First-principles data

DFT (r2SCAN) gives a Ga atom (bonded to 4 O at 1.84 to 1.91 Å) (the higher in coupling of 2 such) in non-crystalline In–Ga–Zn oxide with [In]:[Ga]:[Zn] = 1:2:1 (quenched structure 6, no defects) (remark: such values missed their lab check; a learned potential made the glass) a quadrupole coupling C_Q of ⁷¹Ga of 33.0 MHz and a field-gradient asymmetry η of 0.53. DFT (r2SCAN) predicts that a Ga atom (bonded to 5 O; 3.29 Å from the defect) at an O vacancy holding two H (charge 0; as two H on metals; the missing O was bonded to 3 In and 1 Ga; nearest metals In at 2.1 Å, Ga at 2.2 Å, In at 2.4 Å, In at 2.4 Å and Ga at 3.7 Å) in amorphous In-Ga-Zn oxide (In:Ga:Zn = 3:2:1) (remark: such values missed their lab check; a learned potential made the glass) has a quadrupole coupling C_Q of ⁷¹Ga of -29.5 MHz and a field-gradient asymmetry η of 0.47. HSE06 on r2SCAN geometries predicts that a Ga atom (bonded to 4 O at 1.84 to 1.90 Å) in amorphous Ga-Zn mixed oxide with a molar Ga-to-Zn ratio of 2:1 (quenched structure 8, no defects) (remark: such values missed their lab check; a learned potential made the glass) has a quadrupole coupling C_Q of ⁷¹Ga of 20.0 MHz. LAK on r2SCAN geometries predicts that a Ga atom (bonded to 4 O; 3.92 Å from the defect) at an O vacancy (charge +2; the missing O was bonded to 3 Ga; nearest metals Ga at 2.2 Å, Ga at 2.3 Å, Ga at 2.4 Å, Ga at 2.9 Å and Ga at 3.3 Å) in amorphous Ga-Zn mixed oxide with a molar Ga-to-Zn ratio of 5:1 (remark: such values missed their lab check; a learned potential made the glass) has a quadrupole coupling C_Q of ⁷¹Ga of 26.8 MHz. HSE06 on r2SCAN geometries predicts that a Ga atom (bonded to 5 O; 2.47 Å from the defect) at an O vacancy holding two H (charge +2; as one H on metal and a hydroxyl; the missing O was bonded to 1 In and 2 Ga; nearest metals Ga at 1.8 Å, In at 2.2 Å, Ga at 2.5 Å, Ga at 3.4 Å and Ga at 3.8 Å) in amorphous In-Ga-Zn oxide (In:Ga:Zn = 2:3:1) (remark: such values missed their lab check; a learned potential made the glass) has a quadrupole coupling C_Q of ⁷¹Ga of -16.3 MHz. DFT (r2SCAN) predicts that a Ga atom (bonded to 4 O; 3.06 Å from the defect) at an O vacancy (charge +2; the missing O was bonded to 2 In and 1 Ga; nearest metals In at 2.3 Å, Ga at 2.7 Å, In at 2.8 Å, Ga at 3.1 Å and Ga at 3.3 Å) in non-crystalline In–Ga–Zn oxide with [In]:[Ga]:[Zn] = 1:4:1 (remark: such values missed their lab check; a learned potential made the glass) has a quadrupole coupling C_Q of ⁷¹Ga of 15.7 MHz and a field-gradient asymmetry η of 0.28. DFT (r2SCAN) gives a Ga atom (bonded to 4 O; 3.90 Å from the defect) at interstitial H (charge -1; as a hydroxyl; nearest metals Ga at 2.4 Å, In at 2.6 Å, Ga at 2.8 Å, In at 3.0 Å and In at 3.1 Å) in amorphous In-Ga mixed oxide with a molar In-to-Ga ratio of 2:1 (remark: such values missed their lab check; a learned potential made the glass; metals trap two of the electrons, and in HSE06 such forms are almost never as stable as charge +1) a quadrupole coupling C_Q of ⁷¹Ga of -14.9 MHz and a field-gradient asymmetry η of 0.43. DFT (r2SCAN) predicts that a Ga atom (bonded to 4 O; 3.40 Å from the defect) at interstitial H (charge -1; as a hydroxyl; nearest metals Ga at 2.4 Å, Ga at 2.6 Å, Ga at 2.8 Å, Ga at 2.8 Å and Ga at 2.9 Å) in Ga2O3 in the amorphous state (remark: such values missed their lab check; a learned potential made the glass; metals trap two of the electrons) has a quadrupole coupling C_Q of ⁷¹Ga of -17.4 MHz and a field-gradient asymmetry η of 0.69.